{"formula": "orthorhombic CaZn2Ti2O7", "sg": "Imm2", "xc": "r2SCAN meta-GGA", "remark": "signs depend on the cell's orientation", "r51 [pm/V]": 8.07, "r42 [pm/V]": 6.60, "r13 [pm/V]": 4.33, "r23 [pm/V]": 4.19, "r33 [pm/V]": 0.00}
{"formula": "MgCd3S4", "sg": "P-43m", "xc": "r2SCAN and r2SCAN+rVV10", "remark": "signs depend on the cell's orientation", "r41 [pm/V]": -2.40}
{"formula": "tetragonal Ba2Sr2BiSbO", "sg": "I4mm", "xc": "r2SCAN and r2SCAN+rVV10", "remark": "signs depend on the cell's orientation", "r13 [pm/V]": 3.55, "r33 [pm/V]": -1.63, "r51 [pm/V]": 0.47}
{"formula": "melilite-type Sr2MgSi2O7", "xc": "r2SCAN meta-GGA", "remark": "signs depend on the cell's orientation", "r41 [pm/V]": 0.20, "r63 [pm/V]": 0.07}